Simulation summary

We ran PBEsol on HSE06 geometries on an Au$_{\mathrm{Zr}}$ center in m-ZrO$_2$ (charge -2, spin 1/2, about C1 symmetry, nucleus: Zr with 7 O at 2.07 to 2.30 Å, 3.05 Å from the atom with the most spin) (remark: not checked against measurements) and found that its quadrupole coupling eQVzz/h of ⁹¹Zr is -20.4 MHz.

We ran PBEsol on HSE06 geometries on N$_{\mathrm{O}}$-N$_{\mathrm{O}}$ in ordered Hf$_{0.5}$Zr$_{0.5}$O$_2$ [Pc, #7] (polar orthorhombic phase, Hf and Zr in alternate (001) planes, charge +3, spin 1/2, on the O site with 2 Hf and 1 Zr at a mean 2.11 Å and the O site with 2 Hf and 2 Zr at a mean 2.19 Å, about C1 symmetry, nucleus: Zr with 5 O at 1.97 to 2.20 Å and 2 N at 2.26 to 2.42 Å, 2.42 Å from the atom with the most spin) and found that its quadrupole coupling eQVzz/h of ⁹¹Zr is -56.5 MHz and its net spin on the atom (in its Voronoi cell) is 0.071 electrons.

We ran r2SCAN on HSE06 geometries on Sn$_{\mathrm{Hf}}$-Zr$_{\mathrm{Hf}}$ in baddeleyite-type HfO$_2$ (charge -1, spin 1/2, about C1 symmetry, nucleus: Zr with 7 O at 2.02 to 2.27 Å, part of the defect, 3.87 Å from the atom with the most spin) (remark: this charge is never the stable one) and found that its quadrupole coupling eQVzz/h of ⁹¹Zr is -26.6 MHz and its net spin on the atom (in its Voronoi cell) is 0.021 electrons.